DFT-r2SCAN predicts that Fe6InSi (R-3m) (in the Fe6AlSi lattice) has a mean NN distance of 2.348 Å and an average nearest-neighbor distance at the 14-coordinate In site of 2.675 Å.
PET-MAD-S 1.6 (machine-learned potential) gives ZnSnH6 (R-3) (remark: doubtful; without LO-TO splitting) an ω_max(Γ) of 1737 1/cm.